Simulation summary

1. FeCo4 [P-6m2], Pd incorporated on the Co sublattice (site 1 of 5), 12.5% Pd: HSE06 density of states within about 0.4 eV of the Fermi level 0.296 states/eV per atom, spin polarisation near the Fermi level -24.96 %, net spin moment of the cell 20.4 μB, largest spin moment on one atom 3.295 μB
2. NbPd14Al [P4/mmm]: SOGGA density of states within about 0.4 eV of the Fermi level 1.019 states/eV per atom
3. Y2ZnAl3 [Fmmm]: PBEsol density of states within about 0.4 eV of the Fermi level 0.519 states/eV per atom
4. Sc2ZnAl3 [R-3m]: HSE06 density of states within about 0.4 eV of the Fermi level 0.541 states/eV per atom
5. Sc3Zn2Ga [P-3m1], neutral Zn-on-Ga antisite defect, 36-atom cell: r2SCAN density of states within about 0.4 eV of the Fermi level 0.652 states/eV per atom
6. CaNi4O8 [R-3m]: r2SCAN density of states within about 0.4 eV of the Fermi level 0.373 states/eV per atom, spin polarisation near the Fermi level 19.71 %, largest spin moment on one atom 1.613 μB
7. BaZn2Al [R-3m]: vdW-DF-C09 density of states within about 0.4 eV of the Fermi level 0.629 states/eV per atom
8. PdNiSb [F-43m]: BEEF-vdW density of states within about 0.4 eV of the Fermi level 0.712 states/eV per atom
9. Ta3Ru [Pm-3n], Fe incorporated on the Ru sublattice, 1 in 8: HSE06 density of states within about 0.4 eV of the Fermi level 0.477 states/eV per atom
10. NbNi5 [F-43m], Au incorporated on the Ni sublattice (16-fold site), 20% Au: HSE06 density of states within about 0.4 eV of the Fermi level 0.493 states/eV per atom
11. HfZr3Sb2P2 [P3m1], Br incorporated on the P sublattice (next to 3 Hf and 3 Zr), 1 in 8: HSE06 density of states within about 0.4 eV of the Fermi level 0.238 states/eV per atom
12. Zr2InGa2 [P4/mbm], neutral Zr self-interstitial, 30-atom cell: r2SCAN density of states within about 0.4 eV of the Fermi level 0.491 states/eV per atom